Simulation summary

The point defect Ti_i in m-HfO2 (M_tot = 0 μ_B at q = +4, M_tot = 1 μ_B at q = +3) was studied in r2SCAN (remark: the host also self-traps holes; such energies were too low in their lab check), where its Eem for hole capture at q = +3 (vertical, if radiative) equals 0.39 eV and its vertical excitation energy from the VBM to the defect level, initial charge state +4 equals 2.77 eV.